We ran r²SCAN on Sc3Fe7B2 in P6_3/mmc and found that its incompressibility is 147 GPa.
We ran r²SCAN+U on iron(III) titanate in C2/c and found that its incompressibility is 205 GPa.
We ran r²SCAN on FeNi5P in P4/mmm and found that its incompressibility is 208 GPa.
We ran r²SCAN+rVV10 on Th3Sn2N2 in C2/m and found that its incompressibility is 90 GPa.